First-principles data

According to B2GP-PLYP-D3(BJ)//ωB97X-D3(BJ), the gas-phase dissociative ionization e⁻ + Cu(acac)(N2) → Cu(N2) + acac⁺ (rearranged) + 2 e⁻ (acac: acetylacetonato) (remark: not checked against measurements; a ligand is only loosely held, with no true bond) has a thermochemical onset at 0 K of 12.67 eV.
At the B2GP-PLYP-D3(BJ)//ωB97X-D3(BJ) level, the gas-phase dissociative electron attachment e⁻ + HfCl2(OtBu) → HfCl(OtBu)⁻ + Cl (remark: not checked against measurements) shows a thermochemical onset at 0 K of 4.42 eV.